With HSE06, we obtain for C2Cs12Te5 (#189) a theoretical least direct gap of 2.45 eV. Calculations on Nb8Si (#12) with r2SCAN yield a density of 8.11 g/cm³, an energy above competing phases of 4 meV/atom, a cohesive energy of 6.45 eV/atom and a states at Fermi level of 0.94 per eV per atom. With r²SCAN+rVV10, we obtain for RhTe4Zr (#31) a formation energy of -0.69 eV per atom. With r²SCAN+U+rVV10, we obtain for a (001)-oriented Cu2NaO4V surface (#121) (remark: may be polar) a surface energy of 1.39 J/m². With r2SCAN, we obtain for a (30-31)-oriented WC-type MoN surface (#187) a surface energy of 1.84 J/m². With r²SCAN+rVV10, we obtain for AuSn2SiAs3 (P1) a formation energy of -0.07 eV per atom. Calculations on MnPd4H (Cmmm) with r2SCAN yield a bulk modulus of 164 GPa. With r2SCAN, we obtain for AlInS6Si2 (#140) a density of 2.43 g/cm³, an energy above competing phases of 21 meV/atom and a cohesive energy of 4.14 eV/atom. Calculations on Mn5O8Zn3 (#166) with r²SCAN+U yield a volume of 10.5 Å³ per atom. With r2SCAN, we obtain for Gd3O23Y13 (#1) a formation energy of -3.76 eV per atom. With HSE06, we obtain for CaMgTe2 (#122) a theoretical band gap of 3.53 eV. Calculations on ZnNiBO4 (Pnma) with r²SCAN+U yield a theoretical band gap of 0.56 eV.